DFT results

With rev-vdW-DF2, we obtain for silicon atom replacing selenium in a free-standing 1T-HfSe₂ monolayer (remark: a lower bound, as the guest's own compounds aren't counted; not checked against measurements) a formation energy when neutral (Hf-rich, with Si from diamond-structure Si) of 2.19 eV and a formation energy when neutral (Se-rich, with Si from diamond-structure Si) of 4.10 eV.